Computed values

Q: What does HSE give for In_Au in MgAu₂Sn (P4/mmm) (1 in every 16 substituted)?
A: The density of states within about 0.4 eV of the Fermi level is 0.283 states/eV per atom.

Task: estimate the r²SCAN result for neutral V_Ag in Pd₃AgZn (C2/m) (periodic cell with 30 atoms).
Answer: density of states within about 0.4 eV of the Fermi level 0.437 states/eV per atom

Task: estimate the MVS result for TaMoGe₂Si₂ (Amm2).
Answer: density of states within about 0.4 eV of the Fermi level 0.260 states/eV per atom

Task: estimate the r2SCAN+D3(BJ) result for Lu_Ta (14-fold site) in Ta₂Se (P4/nmm) (1 in every 16 substituted).
Answer: density of states within about 0.4 eV of the Fermi level 0.492 states/eV per atom

Task: estimate the HSE12s result for a neutral V-on-Cr antisite in VCr4Al (F-43m) (24-atom cell).
Answer: density of states within about 0.4 eV of the Fermi level 0.408 states/eV per atom

Task: estimate the GGA-PBEsol result for vanadium incorporated on the Ir sublattice in A15 Nb₃Ir (1 in every 8 substituted).
Answer: density of states within about 0.4 eV of the Fermi level 0.779 states/eV per atom

Task: estimate the r²SCAN result for Zn substituting for V (12-fold site) in V3B2 (P4/mbm) (1 in 18).
Answer: density of states within about 0.4 eV of the Fermi level 0.389 states/eV per atom

Q: What does r²SCAN give for W_Ti in Sc₂TiInO (P4/mmm) (1 in every 6 substituted)?
A: The density of states within about 0.4 eV of the Fermi level is 0.628 states/eV per atom, the spin polarisation near the Fermi level is 11.01 %, the net spin moment of the cell is 6.731 μB and the largest spin moment on one atom is 0.783 μB.

Q: What does GGA-PBEsol give for neutral V_Fe (site 1 of 2) in Sr₂LaFe₃O₉ (P3̄m1) (periodic cell with 45 atoms)?
A: The density of states within about 0.4 eV of the Fermi level is 0.258 states/eV per atom, the spin polarisation near the Fermi level is -49.56 %, the net spin moment of the cell is 25.5 μB and the largest spin moment on one atom is 2.950 μB.

Q: What does r²SCAN give for SnBi2Sb (C2/m)?
A: The density of states within about 0.4 eV of the Fermi level is 0.513 states/eV per atom.

Q: What does GGA-PBEsol give for In₉Sn₂Bi (P4/mmm)?
A: The density of states within about 0.4 eV of the Fermi level is 0.505 states/eV per atom.

Q: What does TASK give for Au_Zn in Sc₃ZnAl₃Si₂ (P6̄2m) (25% Au doping)?
A: The density of states within about 0.4 eV of the Fermi level is 0.423 states/eV per atom.

Q: What does rev-vdW-DF2 give for a neutral La-on-Ca antisite in CaLa2SbN (P4/mmm) (40-atom cell)?
A: The density of states within about 0.4 eV of the Fermi level is 0.618 states/eV per atom.

Task: estimate the HSE result for neutral Al_Cu (11-fold site) in TiCu₃Al₂ (P6₃/mmc) (periodic cell with 48 atoms).
Answer: density of states within about 0.4 eV of the Fermi level 0.349 states/eV per atom

Q: What does r2SCAN+SOC give for Ga_Ge in Sc₄Ir₇Ge₆ (Im3̄m) (1 in every 12 substituted)?
A: The density of states within about 0.4 eV of the Fermi level is 0.402 states/eV per atom.

Q: What does GGA-PBEsol give for SrPdIn₃Ga (Cm)?
A: The density of states within about 0.4 eV of the Fermi level is 0.379 states/eV per atom, the shear modulus (Hill average) is 27.42 GPa, the Young's modulus (Hill average) is 71.35 GPa, the highest zone-centre vibration of the computed cell is 198.5 cm⁻¹, the energy of mixing from SrPdIn4 and SrPdGa4 in the Cmcm structure is 6.752 meV/atom and the Poisson's ratio (Hill average) is 0.301.

Q: What does rev-vdW-DF2 give for TaSn₃Te₄S₂Se₂ (Pm)?
A: The density of states within about 0.4 eV of the Fermi level is 0.370 states/eV per atom and the energy of mixing from TaSn3S6Se2 and TaSn3Te6Se2 in the Pm structure is 6.470 meV/atom.

Task: estimate the r²SCAN result for a neutral Ge vacancy in Zr4InGe (P4/mcc) (24-atom cell).
Answer: density of states within about 0.4 eV of the Fermi level 0.885 states/eV per atom

Q: What does HSE give for Sr3Cu4Al2 (C2/m)?
A: The density of states within about 0.4 eV of the Fermi level is 0.412 states/eV per atom.

Task: estimate the LDA result for the (0001) surface of Co2Se3 (R-3c) (5.2 Å film).
Answer: density of states within about 0.4 eV of the Fermi level 0.978 states/eV per atom, spin polarisation near the Fermi level 5.22 % and largest spin moment on one atom 0.498 μB

Task: estimate the vdW-DF2 result for Ni_Pd (next to 1 Te) in Pd₁₃Te₃ (Fd3̄m) (1 in every 26 substituted).
Answer: density of states within about 0.4 eV of the Fermi level 0.628 states/eV per atom

Q: What does GGA-PBEsol give for Ga_Si (6-fold site) in ZrNi₆Si₄ (P6̄m2) (1 in every 12 substituted)?
A: The density of states within about 0.4 eV of the Fermi level is 0.505 states/eV per atom.

Q: What does HSE give for ordered Sn₀.₂Ge₀.₆Si₀.₂ (Cm)?
A: The density of states within about 0.4 eV of the Fermi level is 0.024 states/eV per atom.

Task: estimate the r2SCAN+SOC result for Si_Al in Ta₃Ru₄Al (P4/mmm) (1 in every 4 substituted).
Answer: density of states within about 0.4 eV of the Fermi level 0.509 states/eV per atom